DFT results

The (100) surface of SrLa2Se4 (space group I-42d) was studied in r2SCAN, where its surface energy equals 0.63 J/m2.
Within r2SCAN+rVV10, CdZnP4 (space group P41, tetragonal) is found to have an incompressibility of 71 GPa.
Within r2SCAN, Co3Ni4 (space group I4/mmm, tetragonal) is found to have a computed electronic band gap of 0.00 eV.
Within r2SCAN+D4, GaTiTeSe2Cl (space group P-3m1, trigonal) is found to have a ρ_calc of 4.67 g/cc and an electronic density of states at the Fermi level N(EF) of 0.15 per eV per atom.
Within r2SCAN, the (010) LaSmAl2O6 surface (space group Pmn21, orthorhombic) is found to have a surface energy of 1.65 J/m2.
Within DD-r2SCANH with spin-orbit coupling, ZnAl2SiN4 (space group Cm, monoclinic) is found to have an Eg^dir − Eg (DD-r2SCANH) of 0.16 eV.
Li2V7Si4S16 (space group P1, triclinic) was studied in r2SCAN+rVV10, where its ΔEf equals -1.11 eV/atom.
Zn(NH2)2 (space group I-42d, tetragonal) was studied in HSE06, where its net spin moment equals 0.00 μB per atom.
Within r2SCAN+rVV10, Al7P5Se3 (space group P3m1, trigonal) is found to have a shear modulus G of 40 GPa and a modulus of elasticity of 101 GPa.
NdB3N4 (space group P-62c, hexagonal) was studied in r2SCAN (remark: 4f moments left out), where its net spin moment equals 0.00 μB per atom.
Te2S (space group C2, monoclinic) was studied in HSE06 with spin-orbit coupling, where its Eg,dir − Eg (HSE06+SOC) equals 0.28 eV and its decrease in the HSE06 bandgap on including SOC equals 0.22 eV.
CsBaI3 (space group Pnma) was studied in r2SCAN, where its ρ_calc equals 3.90 g/cc, its E_hull (compound itself excluded from the hull) equals 33 meV atom⁻¹ and its cohesive energy per atom equals 3.25 eV/atom. As measured, CsBaI3 (phase not stated) has a density of 4.8 g/cm³ (single crystal, Eu-doped).
The (100) surface of MgRuAl2 (space group Fm-3m) was studied in r2SCAN (remark: on (100), nearest to Ru), where its r2SCAN E_act for surface dissociation of H2 (gas-phase initial state) equals 0.67 eV and its transition-state (TS) energy for H2 splitting at the r2SCAN level equals 0.67 eV.
Within r2SCAN, the (101) Ba2CaIn2O6 surface (space group I4/mmm, tetragonal) is found to have a surface energy of 0.86 J/m2.
Within r2SCAN, CoCr3N4 (space group P4/mmm, tetragonal) is found to have a net spin moment of 0.00 μB per atom.
Within r2SCAN+U, CuMg4O5 (space group I4/m, tetragonal) is found to have a ΔEf of -2.56 eV/atom.